Computed values

According to r2SCAN0, anatase HfO2 [I41/amd] (at 12 GPa) has a calculated band gap of 7.35 eV. Experimentally, HfO2 (phase not stated) at ambient pressure has a band gap of 5.8 eV (approximate value).